compound  case  method  mean length of its Sb-Ga bonds to the surface (before the kick) [Å]  Bader charge of the kicked Sb (before the kick) [e]  mean Bader charge of the Ga bonded to it (before the kick) [e]
pristine GaSb(110)  recoil ejection of Sb from the surface, primary knock-on atom Sb in the topmost position, 3 Sb–Ga bonds to the slab, directed along the normal toward vacuum, 1.58 nm² cell, 0 K  r²SCAN  2.65  -0.28  0.32